crystal	system	method	force on the OH group directed back towards the surface at 69.89 fs [eV/Å]
originally bare monoclinic HfO<sub>2</sub>(-111) to which HBr has been added at 0.8 per nm²	recoil ejection of OH from the surface, single 7.527 eV recoil event, entire OH fragment knocked perpendicularly away from the surface, initially held by 2 O–Hf bonds with its O atom 1.11 Å lower than the highest atom, lateral cell area 1.31 nm², 0 K	r2SCAN molecular dynamics	0.37